First-principles data

[r2SCAN meta-GGA] W-Ir-Pt compound W2IrPt (P4/mmm, tetragonal), neutral interstitial boron atom (B_i), simulation box of 36 atoms: maximum host-atom displacement = 0.155 Å